Computed values

formula & space group & system & theory & lowest zone-center optical phonon frequency (negative if imaginary) [cm⁻¹] \\
\hline
ZnIn2O2Se2 & C2, No. 5 & - & SevenNet-0 (machine-learned potential) & 49.17 \\
HfZr2Cu & P4/mmm, No. 123 & +1.6% (001) biaxial strain, out-of-plane dimension fixed & DFT (r2SCAN) & 94.01 \\